AgAl [R-3m], (11-20) surface, 8.7 Å film by PBEsol => work function 4.4 eV
BaCu4O4Sr [#119] by PBE+U => electron effective mass m* 0.56 m_e
Al5Ga2 [#166], Pb_Al center (site 2 of 3), with 5% lead by PBE => unit cell dimension a 2.891 Å, unit cell dimension c 52.49 Å, ⟨d⟩ from the doped site to its 12 NNs 3.226 Å, relative change in volume per atom 6.393 %
Li2NbO6Ta [#146], W_Ta center, substitution level 1/4 by PBE0 (remark: doubtful) => total magnetic moment per cell 0.500 μ_B, maximum site-projected spin moment 0.271 μ_B
CsF6RbTi(11-20) surface [#156], thickness t = 6.0 Å by PET-MAD-S 1.6+D3(BJ) (machine-learned potential) => surface energy γ 0.4 J m-2
B4ThW [#65] by PET-MAD-S 1.6 (machine-learned potential) => formation energy from the elements -0.6 eV atom⁻¹
Co2FePt(110) surface [#47], thickness t = 6.3 Å by PBEsol => DOS within ~0.2 eV of EF 1.126 states/eV per atom, spin polarization ratio near the Fermi energy -66.56 %, maximum site-projected spin moment 2.856 μ_B
Ba2Li2CS [P-6m2], neutral C vacancy, 24-atom cell by r2SCAN => average displacement of first-nearest-neighbor atoms away from the defect site 0.586 Å, largest atomic shift in the host crystal 0.586 Å